We ran HSE06 on aluminum orthoarsenate (P2/c) and found that its lowest optical-branch frequency at the BZ center (negative for an imaginary mode) is 236.4 cm⁻¹.